Formula  Symmetry  Theory  Result
Cu3Ag  Cmcm  r2SCAN  ⟨ε_2^inter⟩ (800–2500 nm) 5.6
Bi8Pt5I3  C2/m  r2SCAN+rVV10  NN Pt–Bi separation 2.77 angstrom; NN Pt–Pt separation 2.77 angstrom; NN Bi–I separation 3.47 angstrom